First-principles data

At the rSCAN level, ordered Ga0.2Al0.8As0.6Sb0.4 (R3m, #160) shows an average electron effective mass of 0.09 m_0.
According to rSCAN, LuTaO4 (C2/m) (remark: doubtful) has a reciprocal of the direction-averaged inverse hole effective mass of 6.555 m_0.
At the DFT (PBE) level, the (11-20) ordered Hg0.5Zn0.5Se surface (P3m1, #156) (4.1 Å film) shows an electron affinity (EA) of 3.51 eV.
At the DFT (PBEsol) level, the (110) surface of fluorite-type CoSi2 (Fm-3m) (3.8 Å film) shows a workfunction of 4.85 eV. In the lab, CoSi2 (Fm-3m) shows a work function of 4.4 eV (approximate mid-value of reported values).
According to rVV10, In-site Ga (Ga_In) in InF3 (R-3c, #167) (1 in 8) (remark: doubtful: it includes the strain energy of another functional's geometry) has a ΔE_sub of -0.29 eV.
At the LAK level, Se-site Bi (Bi_Se) (next to 3 Nb) in NbWSe4 (P-6m2, #187) (6.25% Bi) shows a DOS within ~0.4 eV of E_F of 0.300 states/eV per atom.
At the DFT-LDA level, P-site Si (Si_P) in ordered GaAs0.75P0.25 (P-43m, #215) (1 in 4) (remark: doubtful) shows a ΔE_sub of 1.37 eV.
According to PBE+D3, an isolated sheet of BiSbSeTe2 (R3m, #160) (1 layer) (remark: doubtful: it includes the strain energy of another functional's geometry) has an E_f of -0.17 eV/atom.